Calculated properties

At the r2SCAN+rVV10 level, Al-substituted polar orthorhombic Hf0.25Zr0.75O2 with Al on 12.5% of cation sites and 3.12% of the O sites vacant to compensate it (stress-free, one quasi-random Zr21Hf7Al4O62 cell, single domain, axis 1 the long one and 3 along the polarization as counted from fluorite) (remark: a more distorted form of the stress-free polar phase is lower) shows a clamped-ion elastic constant C33 of 433 GPa.